TiFeRhAl (F$\bar{4}$3m) | HSE | theoretical band gap: 1.29 eV
LiMo$_4$O$_6$(PO$_4$)$_4$ (P$\bar{1}$) | r²SCAN+U | nearest neighbours (P–O): 1.50 Å | nearest neighbours (Mo–O): 1.65 Å | nearest neighbours (Li–O): 2.07 Å
Nb$_3$MoRu (Cmcm) | r²SCAN | states at the Fermi level per eV per atom of its element (Nb 4d): 0.43 | states at the Fermi level per eV per atom of its element (Mo 4d): 0.26 | states at the Fermi level per eV per atom of its element (Ru 4d): 0.28
ScTaPd$_{14}$ (P4/mmm) | r²SCAN | mean Bader basin volume (Sc): 9.5 Å³ | mean Bader basin volume (Ta): 12.7 Å³ | mean Bader basin volume (Pd): 15.8 Å³
(H$_3$O)Nd(SO$_4$)$_2$ (P2$_1$/c) | r²SCAN+rVV10 | nearest neighbours (H–O): 0.99 Å | nearest neighbours (S–O): 1.44 Å | nearest neighbours (Nd–O): 2.41 Å
MgNiPuO6 (C2/c) | r²SCAN+U | energy above hull: 181 meV/atom | density: 6.91 g/cm³
BaGdO$_3$ (Imma) | r²SCAN | electrons per atom (filled shells, Ba 5p): 5.9 | band centre from the Fermi level (filled shells, Ba 5p): -10.70 eV | electrons per atom (filled shells, Gd 5d): 1.4 | band centre from the Fermi level (filled shells, Gd 5d): -2.24 eV | electrons per atom (filled shells, Gd 4f): 7.0 | band centre from the Fermi level (filled shells, Gd 4f): -2.46 eV
K$_4$O(NO$_2$)$_2$ (Ccce) | r²SCAN | distance to the next valence band: 0.00 eV